Computed values

When Gd-substituted wurtzite GaN (33.3% cation-site substitution) ((0001) layer biaxially strained by +1%, one Ga₃₂Gd₁₆N₄₈ quasirandom cell, no configurational averaging) is calculated with r2SCAN+rVV10, the σin-plane, mean (+ tensile, − compressive) is 2.3 GPa. When the Σ5 (210)[001] symmetric tilt coincidence-site-lattice boundary in CsCl-type RuAl with Cu occupying the Ru site (1 solute atom per 1.19 nm²) is calculated with DFT-PBEsol (remark: not checked against measurements), the change in Griffith work of interfacial separation per solute atom (Rice-Wang, negative if embrittling), solute at the energetically preferred site on either fracture surface is -0.60 eV. We ran B3LYP-D4/C-PCM with no outer waters on [AsO₃(C₆H₅O₂)]2- (solvent: water) (tetrahedral, singlet, ligand bound by 1 phenolic O, protonated at phenolic O; ligand, in any protonation state: catecholate) and found that its r(As–O_phenolic) is 1.851 Å, its shortest As=O distance is 1.672 Å and its longest bond length from As to oxo is 1.696 Å. When H at an interstitial site (Hᵢ) in cubic Sc₂O₃ (#206) (total spin moment of 0 μB in the +1 charge state and 1 μB in the 0 charge state) is calculated with HISS (remark: one charge is never the lowest (negative U); such values missed their lab check), the Franck-Condon photoionization energy for electron release from charge 0 is 6.24 eV and the vertical photoluminescence energy for hole capture at charge 0 is 0.42 eV.